detailed balance with unit sticking on r²SCAN+rVV10//rev-vdW-DF2 gives HCOOH adsorbed on the Ru(10-11) surface (remark: the same calculation in rev-vdW-DF2 missed its lab check on binding energies) a lg(k_des/s⁻¹) at T = 200 °C of 3.8, a lg(k_des/s⁻¹) at T = 300 °C of 6.3 and a lg(k_des/s⁻¹) at T = 400 °C of 8.0. r²SCAN+rVV10 predicts that an unsupported 4-cation-layer (011) slab cleaved from ferroelectric o-HfO2 (Pca21) (Ps along c, 1 × (F⁻ adsorbed on the + face, F replacing O on the − face) per cell of area 37 Å²) (remark: not checked against measurements) has a bulk-referenced out-of-plane strain between cation planes 1 and 2 (labeled from the face with positive bound polarization charge) of -24.0 %, a bulk-referenced out-of-plane strain between cation planes 2 and 3 (labeled from the face with positive bound polarization charge) of 14.8 % and a bulk-referenced out-of-plane strain between cation planes 3 and 4 (labeled from the face with positive bound polarization charge) of -12.9 %. r²SCAN+rVV10 gives SiH2 on Si(100)-(2×1) with each dimer atom capped by a single Cl (coverage 0.85 × 10¹⁴ cm⁻², molecular state) (remark: at best metastable, as a reacted form is lower in r2SCAN+rVV10) a length of the shortest adsorbate-to-surface Si-Cl bond of 2.54 angstrom and a largest-magnitude change in Si-H bond length on adsorption (signed) of -0.027 angstrom. PBE0-D3(BJ)//ωB97X-D3(BJ) predicts that gaseous ZrMe⁺ (triplet, cation of: methylzirconium) (remark: the singlet is spin-contaminated, so the true gap is probably about twice this) has a singlet–triplet splitting ΔEST (singlet minus triplet, no ZPE) of 0.22 eV. HSE06 ΔSCF on r²SCAN+rVV10 geometries gives an N atom (in C8H25MoN4; bonded to 2 C and Mo; accepting an H bond from O) of reacted Mo(NMe2)4 (turned into C8H25MoN4 (with H from the slab, on O)) on amorphous Al2O3 with 7.2 OH per nm² (coverage 0.90 per nm²) (remark: not checked against measurements; one small patch, and a learned potential made the glass; the surface is metastable, as it has a lower form; other products may be lower) a core-level N 1s binding-energy shift (relative to N bonded to 2 C and Mo in gaseous Mo(NMe2)4) of 0.42 eV. ωB97M-V/SMD//B3LYP-D4 with 12 explicit outer waters gives [Ru(C4H4NO2)(H2O)5]²⁺ dissolved in water (octahedral, doublet, ligand bound by 1 amide N; ligand, in any protonation state: succinimidate) a total outer-water charge (IAO) of 0.65 e. ωB97M-V//ωB97X-D3(BJ) gives the gas-phase dissociation SiH(NsBu2) → SiH + NsBu2 (remark: not checked against measurements) a bond cleavage energy at 0 K of 4.01 eV. hybrid DFT (HSE06) predicts that Br on the O site in β-gallium oxide (C2/m, no. 12) (lowest formation energy configuration for each q) (remark: not checked against measurements) has a trace of the relaxation volume tensor for q = +1, EF at the VBM of 13.3 Å³, an Ω_rel for q = +1 with EF at the conduction-band minimum of 20.8 Å³, a dE_f/dε_∥ ((001) biaxial strain, tension positive, charge state +1, EF = E_VBM) of -146 meV/% and a slope of defect formation energy vs. tensile strain, uniaxial stress along [100], charge +1, Fermi level at the valence band edge of -20 meV/%. RPBE//r²SCAN+rVV10 gives the reaction O-H* + SiMe3(NC4H8) → O-SiMe2(NC4H8)* + CH4 (first ligand exchange) on SiO2(101) surface (α-cristobalite) bearing 4.9 OH/nm² as single silanols (in-plane supercell area 1.63 nm²) (remark: not checked against measurements) a binding energy before reaction (negative if bound) of 0.02 eV, a reaction energy from separated reactants to separated products of -0.99 eV, a reaction energy for the lowest-energy site found, between separated reactants and separated products of -1.20 eV, an E(adsorbed products) − E(separated reactants), before desorption of -0.87 eV and a desorption energy of the volatile product of -0.11 eV. r²SCAN+rVV10 gives an unsupported 2-cation-layer (010) slab cleaved from ferroelectric o-Hf0.5Zr0.5O2 (Pca21) (Ps along c, interleaved Hf and Zr atomic layers, double-sided H2O adsorption, 2 per side per 27 Å² cell) (remark: not checked against measurements) an effective CN in cation plane 1, numbered from the surface inward and averaged over both faces of 6.7. r²SCAN+rVV10 gives the reaction Ti(NMe2)4 → Ti(NMe2)3* + NMe2* (dissociative adsorption) on W(110) clean surface (in-plane supercell area 1.13 nm²) a transition-state interatomic distance of the Ti–N bond broken in the reaction of 2.44 angstrom and a lower bound on the TS imaginary frequency of 123 cm⁻¹. HISS predicts that an N(Si)2 dangling-bond defect near the Si(001)/Si3N4 interface (3.3 Å into the amorphous Si3N4 from interface 1, total charge 0, reaction: N• + H2 → N-H + H) (remark: one path at one site in one model; the bonds that change differ from those named; an end point may not be fully relaxed; more than one step, with one saddle converged; not checked against measurements) has a transition-state energy relative to the isolated neutral dangling bond and gas-phase H2 of 0.62 eV. r²SCAN-D4//ωB97X-D3(BJ) predicts that dissociative electron ionisation of an isolated AlClBr2 molecule giving neutral AlBr2, Cl⁺ and 2 outgoing electrons (remark: not checked against measurements) has a thermodynamic threshold energy at 0 K of 17.82 eV. scalar-relativistic PBE0 gives an isolated pair of neutral P and Se atoms (lowest electronic state found, head-on collision, by centre-of-mass energy) (remark: not checked against measurements) a r_min at 1 eV of 1.611 angstrom, a r_min at 3 eV of 1.555 angstrom, a r_min at 10 eV of 1.430 angstrom, a r_min at 30 eV of 1.244 angstrom, a r_min at 100 eV of 0.973 angstrom and a r_min at 300 eV of 0.722 angstrom. ωB97M-V/SMD//B3LYP-D4 with no outer waters gives the aqueous species Ni(CHN4)(H2O)5⁺ (octahedral, triplet, ligand bound by 1 ring N; ligand, in any protonation state: tetrazolate) a partial charge on Ni from IAO population analysis of 1.39 e, an intrinsic atomic orbital charge on the tetrazolate ligand of -0.78 e, a ⟨q_IAO⟩ of the H₂O ligands of 0.08 e, a partial charge on the most positive H atom from intrinsic atomic orbital analysis of 0.435 e and an electron spin population at the nickel centre of 1.76. DFT (r2SCAN) predicts that a Zn atom (bonded to 3 O; 2.37 Å from the defect) at an O vacancy (charge +2; the missing O was bonded to 1 In and 3 Zn; nearest metals In at 2.2 Å, Zn at 2.3 Å, Zn at 2.4 Å, Zn at 2.5 Å and Ga at 3.6 Å) in InGaZnO4 (amorphous, low density, 5.24 g/cm³) (remark: such values missed their lab check; a learned potential made the glass; includes a lasting rearrangement of the glass) has a QCC C_Q for Zn-67 of 52.9 MHz and an electric field gradient asymmetry parameter of 0.11.